GGA-PBE run on ordered Hf2.5Zr0.5AlN in #8 finished: density of states within about 0.4 eV of the Fermi level = 0.504 states/eV per atom